Simulation summary

1. C6H10Cl4N4Pt [P-1, no. 2], under 6 GPa pressure: rVV10 calculated direct gap Eg,dir 2.245 eV
2. HfZr3O8 [C222, no. 21], cell parameters taken from HfTi3O8: PBEsol hole effective mass mh* harmonically averaged over directions 0.971 mₑ